DFT results

r²SCAN+rVV10 predicts that MoO$_2$Cl$_2$ adsorbed on GaAs(110) with one OH on each top Ga and one H on each top As (coverage 0.74 per nm², reacted: split into MoO3Cl (with O from the surface, unbound) and Cl (on Ga), 1 Mo-Cl bond opened) (remark: not checked against measurements; the surface is metastable, as it has a lower form; other products may be lower) has an energy of reactive adsorption from the gas phase, negative for exothermic adsorption of -1.75 eV.